Simulation summary

| compound | symmetry | functional | remark | result | experiment |
|---|---|---|---|---|---|
| Ge1 Ir2 Si1 | Pmc2₁, No. 26 | isotropic Eliashberg theory in r2SCAN | - | superconducting temperature by isotropic Eliashberg theory 7.4 K | - |
| Nb1 Pt1 Si1 | Pnma, No. 62 | DFT-PBEsol | - | mean linear thermal expansion at 300 K in the full quasi-harmonic approximation by PBEsol 8.2 10⁻⁶/K; share of the other modes' expansion at 300 K that stiffening modes cancel, by PBEsol 0.0 %; mismatch with 8 × 10⁻⁶/K of the mean linear thermal expansion from 300 to 1000 K by PBEsol 0.4 10⁻⁶/K | - |
| 3R-molybdenum disulfide | - | r2SCAN+rVV10 | - | density 4.91 g/cm³; energy above competing phases -259 meV/atom; cohesive energy 5.04 eV/atom | density 5.0098 g/cm³ (3R, single crystal); MoS2 (P63/mmc): cohesive energy 5.18 eV per atom |
| Na3Dy2(BO3)3 | Amm2 | hybrid DFT (HSE06) | 4f levels left out | calculated least direct gap 5.64 eV | - |